Q: What does hybrid DFT (HSE06) give for Ge5Si3 [Cm, no. 8] (+2% biaxial (010) strain at constant perpendicular cell length)?
A: The mean NN distance is 2.438 angstrom, the minimum first-shell coordination distance d_min of Si is 2.428 angstrom and the largest Si–ligand distance in the first coordination shell is 2.457 angstrom.